Simulation summary

formula  space group  method  result
Cs5SnP3  P21/c  r2SCAN  formation energy -0.47 eV atom⁻¹
trifluorosulfonium tetrafluoroborate  No. 160  HSE06+D3  calculated smallest valence-to-conduction band separation at the same k-point 7.88 eV; ρ 2.18 g/cm^3; ΔE vs. competing phases 5 meV atom⁻¹
Sr6CaBi2F10 (105) surface  No. 139  r2SCAN  workfunction 2.54 eV
CsTlCu2O2  No. 115  r2SCAN+U  formation energy -0.87 eV atom⁻¹